When a Mo atom (bonded to 8 C, and to 4 Co of the surface) of intact adsorbed Mo(C6H6)2 on pristine cobalt (0001) substrate (adsorbate coverage of 1.19 per nm²) is calculated with PBEsol ΔSCF on r2SCAN+rVV10 geometries (remark: not checked against measurements; partly dissociated, with a bond stretched by over 18%; about the mean of a spin-split line; less sure for a transition metal in a compound), the XPS chemical shift of Mo 3d5/2 vs. Mo bonded to 12 C in Mo(C6H6)2(g) (adsorbate-free surface work function added) is 0.33 eV.
We ran HSE06 ΔSCF on r2SCAN+rVV10 geometries on a Mo atom (in C5MoO5; bonded to 5 C, and to N and Si of the surface) of reacted Mo(CO)6 (split into C5MoO5 (on N and Si) and CO (on N and Si)) on bare β-Si3N4(0001) (coverage 0.67 per nm²) (remark: not checked against measurements; the surface is metastable, as it has a lower form; other products may be lower; less sure for a transition metal in a compound) and found that its Mo 3d5/2 binding energy shift referenced to Mo bonded to 6 C in gaseous molybdenum hexacarbonyl is -0.65 eV.
We ran r2SCAN ΔSCF on r2SCAN+rVV10 geometries on a Mo atom (bonded to O and 4 Cl, and to O of the surface) of intact adsorbed MoOCl4 on bare monoclinic HfO2(-111) (coverage 0.76 per nm²) (remark: not checked against measurements; less sure, as electrons probably drifted into a level that the hole pulls down; less sure for a transition metal in a compound) and found that its Mo 3d5/2 core-electron binding energy shift (ΔCEBE) from Mo attached to O and 4 Cl in gaseous MoOCl4 is -2.16 eV and its final-state relaxation contribution to the Mo 3d5/2 core-level binding-energy shift vs. gaseous MoOCl4 (Mo bonded to O and 4 Cl) is -1.45 eV.
We ran PBEsol ΔSCF on r2SCAN+rVV10 geometries on a Mo atom (in Cl4Mo; bonded to 4 Cl, and to O and 2 Ir of the surface) of reacted MoCl5 (split into Cl4Mo (on Ir and O) and Cl (on Ir)) on p(2×2)-O/Ir(111) (0.25 ML, fcc hollow) (adsorbate coverage of 0.98 per nm²) (remark: not checked against measurements; other products may be lower; less sure for a transition metal in a compound) and found that its vacuum-referenced Mo 3d5/2 binding-energy shift from Mo bonded to 6 C in gas-phase molybdenum hexacarbonyl (using the adsorbate-free surface's work function) is 0.18 eV.